Calculated properties

At the r2SCAN+rVV10 on rev-vdW-DF2 geometries level, an ordered monolayer of the amine C8H19N (R-NH2 → RNH2*, R = octyl) on Rh(111) (clean surface) (5.36 molecules per nm², 1 per cell) (remark: not checked against measurements) shows a reaction energy per molecule relative to the uncoated surface and gas-phase molecules (negative = favorable) of -1.65 eV and a bare-substrate work function of 5.25 eV.

According to r2SCAN on r2SCAN+rVV10 geometries, a Hf atom (bonded to 4 O, and to 2 O of the surface) of intact adsorbed Hf(OMe)4 on hydroxylated anatase TiO2(001), with 4.7 terminal OH per nm² (coverage 0.78 per nm²) (remark: the real surface's full reconstruction is left out) has an atoms-in-molecules (AIM) charge on Hf in the ground state of 2.63 e, a net Bader charge of the core-ionized hafnium atom, core-hole charge included of 2.77 e and a Bader electrons gained by the adsorbate upon core-hole creation (overestimates the charge transfer) of 0.39.

According to ωB97M-V//r2SCAN+rVV10, the etch step (*N)2SiF2 + HF(g) + HF(g) → (*N)SiF3 + *NH + HF(g) (HF breaking the Si-N back bond, with a second HF as the proton's relay; once the site has reacted with 1 HF; the site also has a dative bond to *NH2) on β-Si3N4(0001) with 6.0 × 10^14 cm⁻² NH2 and 6.0 × 10^14 cm⁻² NH (1.50 nm² cell) (remark: not checked against measurements) has a net reaction energy including product desorption, relative to the separated reactants of -0.71 eV and a reaction energy with products still adsorbed, relative to the separated reactants of -1.23 eV.

At the PBEsol level, the band of the Si-O stretch of O bonded to Mo and Si (mixed with the rock of CH3 bonded to N; one mode per cell) at the reacting site after the step O-H* + Mo(NtBu)2(NMe2)2 → O-Mo(NtBu)2(NMe2)* + HNMe2 on α-cristobalite SiO2(101) slab bearing 4.9 single silanols (≡Si-OH) per square nanometer of surface (1.6 nm² cell) (remark: not checked against measurements; the product may have lower forms; rough, from few k-points) shows an in-plane infrared intensity I_x + I_y per cell of 170 km/mol.

At the ωB97M-V//r2SCAN+rVV10 level, the etch step *NH + HF(g) → F (on 1 Al) + *NH-H (HF splitting its H-F bond) on AlN(10-10) terminated by one OH per top Al and one H per top N (0.93 nm² cell) (remark: not checked against measurements; the surface is metastable, as it has a lower form) shows an E_ads of the reactant prior to reaction (more negative = stronger binding) of -0.68 eV and a ΔE_rxn (separated reactants → product) of 0.98 eV.

According to r2SCAN ΔSCF on HSE06 geometries, an O atom (bonded to 2 Al at 1.79 to 1.83 Å and 1 Zn at 2.11 Å; 4.1 Å from the defect's centre; 0.6 Å into the amorphous Al2O3 from the interface) at an O vacancy with 2 N in place of 2 O beside it (charge +2; 1.2 Å into the amorphous Al2O3 from the interface) in a stack of non-crystalline Al2O3 layer over a non-crystalline InGaZn4O7 underlayer (remark: atoms' shifts narrowly missed their lab check; one small model of the interface; includes a wider rearrangement of the stack) has a core-level shift (CLS) of O 1s from its mean binding energy inside the pristine (defect-free) amorphous Al2O3 of 0.53 eV.

According to HSE06 on r2SCAN geometries, a Zn atom (bonded to 4 O; 3.90 Å from the defect) at interstitial H (charge -1; as H on metal; nearest metals Ga at 1.6 Å, In at 1.9 Å, Zn at 2.7 Å, Zn at 3.0 Å and Ga at 3.2 Å) in amorphous In-Ga-Zn oxide (In:Ga:Zn = 2:1:3) (remark: such values missed their lab check; a learned potential made the glass; usually not the lowest form at this charge) has a nuclear quadrupole coupling constant C_Q of ⁶⁷Zn of -20.9 MHz.

According to ωB97M-V//ωB97X-D3(BJ), gaseous MoCl3(NCMe)⁻ (rearranged, anion of: (acetonitrile)trichloromolybdenum) has a lowest-energy spin multiplicity of 3.

According to HSE06, Ga substituting for Hf near the a-HfO2/a-InGaZn4O7 interface (1.2 Å into the amorphous HfO2 from interface 2, at a site bonded to 6 O) (remark: one site in one model; involves a charge at which the stack's own anions bond to each other; not converged with the cell's size; this method missed its lab check) has a (+1/-1) charge transition level above the a-InGaZn4O7 VBM of 1.27 eV, a depth of the (+1/-1) defect level below the conduction band edge of amorphous InGaZn4O7 of 1.20 eV, a (+1/-1) charge transition level above the a-HfO2 VBM of 1.26 eV and a depth of the (+1/-1) defect level below the conduction band edge of amorphous HfO2 of 4.30 eV.

According to PBEsol, the [3-31] step on the (110) surface of WSi2 (C11b structure, unreconstructed, one layer high, from the vicinal (5 4 -3) surface with terraces 10.2 Å wide) has a relaxation-induced lowering of the step energy E_step per repeat unit along the edge of 303 meV, a number of extra broken bonds per step period relative to the terraces (3.13 Å cutoff) of 6, a period along the step edge of 7.84 Å and a ledge height of 2.27 Å.

According to r2SCAN-D4//ωB97X-D3(BJ), the product complex of the gas-phase protonolysis Ti(CH3CH(CH3)O)4 + CH3OH → Ti(CH3CH(CH3)O)3(CH3O) + CH3CH(CH3)OH (singlet) (remark: not checked against measurements) has a ΔH_298 with respect to the isolated reactants of -41.8 kJ mol⁻¹.

According to PBEsol, the band of the wag of CH2 bonded to C and N (mixed with the umbrella of CH3 bonded to C; 2 modes per cell) at the reacting site before the step O-SiH2(NEt2)* + H2O → O-SiH2(OH)* + HNEt2 (earlier: SiH2(NEt2)2 binds at O-H and loses NEt2 as HNEt2) on amorphous InGaZnO4 surface carrying 6.9 × 10¹⁴ OH/cm² (1.2 nm² cell) (remark: not checked against measurements; one small patch, and a learned potential made the glass) has an IR intensity per cell with the field normal to the surface of 9.7 km/mol.

At the ωB97X-D3(BJ) level, the product complex of the gas-phase protolysis Ru(CH3)Cp(CO)2 + N2H4 → Ru(NH2NH)(CH3)(CO)2 + CpH (singlet) shows a H-C bond distance (bond that forms during the reaction) of 1.10 Å and a Mayer bond order (MBO) of the H–C bond created during the reaction of 0.90.

According to r2SCAN+rVV10, the band of the antisymmetric deformation of CH3 bonded to Al (4 modes per cell) at the reacting site after the step O-SiMe3* + AlMe3 → O-AlMe2* + SiMe4 (earlier: SiMe3(NMe2) binds at O-H and loses NMe2 as HNMe2) on hydroxyl-covered (0001) face of alpha-Al2O3 with 15.3 bridged OH groups/nm² (1.4 nm² cell) (remark: such values missed their lab check in r2SCAN+rVV10; the product may have lower forms) has an intensity-weighted harmonic frequency ΣI_iω_i/ΣI_i of 1466 cm⁻¹ and an ω_harm (D in place of H) of 1058 cm⁻¹.

At the harmonic transition-state theory on rev-vdW-DF2 level, the reaction Si3H8* → SiH3SiH2SiH2* + H* on Si-terminated PtSi(011) (axes b < a < c) precovered with 5.1 F per nm² (1.58 nm² cell) (remark: this method missed its lab check on clean surfaces' barriers; it may split as it lands) shows a log10 k_f(200 °C) in s⁻¹ of 8.1, a log10 k_f(300 °C) in s⁻¹ of 8.8 and a log10 k_f(400 °C) in s⁻¹ of 9.2.

According to HSE06, silver at an interstitial site in m-ZrO2 (in the lowest form on its migration path) (remark: a rival form or path lies close; not checked against measurements) has a relaxation volume for q = +2, E_F at the VBM of 11.9 Å^3 and a trace of the relaxation volume tensor for q = +2, E_F at the CBM of 10.8 Å^3.

According to LAK on r2SCAN geometries, a Zn atom (bonded to 4 O; 3.79 Å from the defect) at an O vacancy holding one H (charge -1; as H on metal; the missing O was bonded to 2 Ga and 2 Zn; nearest metals Zn at 1.8 Å, Zn at 2.2 Å, Ga at 2.7 Å, Ga at 3.1 Å and Ga at 3.4 Å) in amorphous multicomponent oxide with In, Ga and Zn cations in a mole ratio of 1:3:6 (remark: such values missed their lab check; a learned potential made the glass; it may ionize in a larger cell; metals trap two of the electrons, and in HSE06 such forms are almost never as stable as charge +1; the sign means little, as η is near 1) has a nuclear quadrupole coupling constant C_Q of ⁶⁷Zn of 20.6 MHz.

At the ωB97M-V/SMD//B3LYP-D4 level, splitting of SiF3–CH3 (a cluster mimicking low-k organosilica) at the Si–C bond by H3PO4 under aqueous conditions (3 further explicit waters, etchant at 1 mol/L, associative path) (remark: this method missed its lab check) shows a ΔG(INT) vs. separated reactants (adduct, 25 °C) of 34.8 kJ mol⁻¹.

At the r2SCAN + Kubo-Greenwood on PBEsol geometries level, amorphous Ru24W36C40 (melt-quenched, atoms at rest) (remark: this method missed its lab check on glasses; some light atoms bonded to each other; not fully relaxed; a learned potential made the glass) shows a ρ(T → 0) of 178 μΩ cm.

At the PBEsol + harmonic transition-state theory on rescaled r2SCAN geometries and vibrations level, diffusion of interstitial phosphorus in RuO2 in No. 136 (in the fastest direction, within the (001) plane) (remark: not checked against measurements; run without spin, though r2SCAN would give the crystal moments; one saddle of the network is mostly a move of host atoms, with an assumed prefactor; a lower path may have been missed; most of the impurity would be trapped at vacancies, so a measured diffusivity would be lower) shows a log₁₀[D(100 °C)/(m² s⁻¹)] of -31.2, a log₁₀[D(400 °C)/(m² s⁻¹)] of -20.4, a log₁₀[D(800 °C)/(m² s⁻¹)] of -15.3, an apparent activation energy of the diffusion coefficient at 400 °C of 1.84 eV and a base-10 logarithm of the Arrhenius prefactor for diffusion in m²/s at 400 °C of -6.7.

At the r2SCAN ΔSCF on r2SCAN+rVV10 geometries level, a C atom (in C7H9; bonded to 2 H and 2 C) of the adsorbed product of the step Ru(EtCp)2 → Ru(EtCp)* + EtCp* on adsorbate-free Ir (111) facet (coverage 0.98 per nm²) (remark: not checked against measurements; the product may have lower forms) shows a core-level C 1s binding-energy shift (relative to C bonded to 2 H and 2 C in gaseous Ru(EtCp)2, after adding the adsorbate-free surface's work function) of -0.21 eV, an initial-state part of the C 1s shift (relative to C bonded to 2 H and 2 C in gaseous Ru(EtCp)2, after adding the adsorbate-free surface's work function) of 1.84 eV and a final-state (screening) part of the C 1s shift (relative to C bonded to 2 H and 2 C in gaseous Ru(EtCp)2, after adding the adsorbate-free surface's work function) of -2.05 eV.

At the HISS level, O-vacancy defect near the interface of an amorphous Al2O3 film on amorphous SiO2 (0.5 Å into the amorphous Al2O3 from interface 2) (remark: one site in one model; includes a wider rearrangement of the stack; a lower structure may be missing; the same calculation in HSE06 missed its lab check) shows a (+2/0) charge transition level above the a-Al2O3 VBM of 4.11 eV.

According to rev-vdW-DF2, SiHCl3 adsorbed on the Si-terminated TaSi2(10-12) surface precovered with 11.8 Si atoms/nm² (1.53 nm² cell) has a max. Cl-Si bond length (adsorbate) of 2.05 Å and an intra-adsorbate Si–H bond length of 1.48 Å.

At the r2SCAN-D4/SMD//B3LYP-D4 level, the aqueous cleavage of the Sn-N bond of Sn(OH)3-NHSn(OH)3 (a cluster model of the oxidised surface of a nitride of Sn) by HF with H3O⁺ (3 further explicit waters, etchant at 1 mol/L, its parts already together, a path on which the metal first binds the new group) (remark: this method missed its lab check; the metal has fewer neighbors than in many solids, so may react far more easily than its film; the metal may hold too few waters; ωB97M-V's barriers on metals are below measured ones; forms with a further bridge, which can be much lower, were left out) shows a log10(k_Eyring/s⁻¹) per bond at 25 °C with 1 mol/L pre-associated etchant of -1.1.

According to r2SCAN+rVV10//rev-vdW-DF2, the elementary step CH3C(CH)(CH3)NH2* + * → CH3C(C)(CH3)NH2* + H* on W(110) (remark: not checked against measurements) has a Δ_rE for separately adsorbed species of -0.89 eV.

At the r2SCAN level, interstitial Si in α-Ga2O3 in R-3c (charge +4) shows a separation between the silicon atom and each of its 6 nearest oxygen atoms of 1.79 Å, a force constant k of the Si–O stretch (6 nearest O atoms) of 6.0 eV/Å², a separation between the silicon atom and each of its 2 nearest gallium atoms of 2.43 Å and a force constant k of the Si–Ga stretch (2 nearest Ga atoms) of 10.4 eV/Å².

At the binary-encounter-Bethe (BEB) theory on G0W0 levels//ωB97X-D3(BJ) level, gaseous Si(NMe2)2(OMe) (name: bis(dimethylamido)(methoxo)silicon) (remark: not checked against measurements) shows an electron impact energy at maximum σ_ion of 74 eV.

According to ωB97M-V//ωB97X-D3(BJ), the IrCl3···SiCl3 pre-reaction complex for gas-phase abstraction leading to IrCl2 + SiCl4 (quartet) (remark: not checked against measurements; strong spin-orbit coupling is left out) has a ΔH_298 with respect to the isolated reactants of -204.5 kJ mol⁻¹.

At the r2SCAN+rVV10 on rescaled r2SCAN geometries level, one I atom captured by the Si monovacancy in TiSi in No. 62 (remark: not checked against measurements; the lowest interstitial has a host atom off its site, which may take a high barrier to reach; in the undisturbed crystal it would dissolve less, bind to vacancies much more strongly and perhaps move faster; the small cell strains the interstitial, raising its energy) shows a log10 of the vacancy-to-host-atom ratio at which half of the iodine is trapped at 100 °C of -91.6, a log10 of the vacancy-to-host-atom ratio at which half of the iodine is trapped at 400 °C of -50.7 and a log10 of the vacancy-to-host-atom ratio at which half of the iodine is trapped at 800 °C of -31.7.

According to binary-encounter-Bethe (BEB) theory on G0W0 levels//ωB97X-D3(BJ), gaseous AlCl2(NHMe) (name: dichloro(methylamido)aluminium) (remark: not checked against measurements) has a total electron-impact ionization cross section at 70 eV of 14.8 Å², a total electron-impact ionization cross section at 100 eV of 14.2 Å², a total electron-impact ionization cross section at 200 eV of 11.0 Å², a total electron-impact ionization cross section at 500 eV of 6.33 Å² and a total electron-impact ionization cross section at 1000 eV of 3.80 Å².

At the r2SCAN level, one additional Br atom incorporated in an amorphous Ti37Al27C36 matrix (mean over cells, without zero-point energy) (remark: not checked against measurements; the chain of hops may not join up in DFT; for H in metallic glasses such barriers are mostly above the measured ones; a learned potential made the glass) shows an E_a for permeation from Br2(g) per atom of 3.30 eV.

At the PBEsol level, AlN in the NaCl (B1) structure containing 16.7% gallium and 16.7% gadolinium on the metal sites (stress-free, one quasi-random Al32Ga8Gd8N48 cell) (remark: not checked against measurements) shows a cell parameter a of 4.282 Å.